r2SCAN meta-GGA predicts that the Ir3RuO8 (001) surface (Immm, no. 71) (2 O termination above RuIr3O4) has a surface energy σ of 1.65 J m⁻².